DFT results

HSE run on NiSb2O4 (space group P42/mbc) finished: phonon MFP at 50% of cumulative κ_L at room temperature from the HSE06 Boltzmann transport equation = 17.8 nm, four-phonon scattering rate normalized to the total rate for heat-carrying phonons at room temperature (BTE at the HSE06 level) = 19.8 %
HSE run on Hf1 Sb1 Te1 (space group Immm, no. 71) finished: phonon MFP at 50% of cumulative κ_L at room temperature from the HSE06 Boltzmann transport equation = 41.3 nm, four-phonon scattering rate normalized to the total rate for heat-carrying phonons at room temperature (BTE at the HSE06 level) = 6.5 %
HSE run on B2 Ba1 Hf1 O6 (space group R-3c, no. 167) finished: phonon MFP at 50% of cumulative κ_L at room temperature from the HSE06 Boltzmann transport equation = 11.8 nm, four-phonon scattering rate normalized to the total rate for heat-carrying phonons at room temperature (BTE at the HSE06 level) = 22.3 %
HSE run on Sr2Fe3O8 (space group P-1) finished: phonon MFP at 50% of cumulative κ_L at room temperature from the HSE06 Boltzmann transport equation = 17.2 nm, four-phonon scattering rate normalized to the total rate for heat-carrying phonons at room temperature (BTE at the HSE06 level) = 11.0 %, increase in lattice thermal conductivity on isotopic purification at room temperature (HSE06) = 0.16 %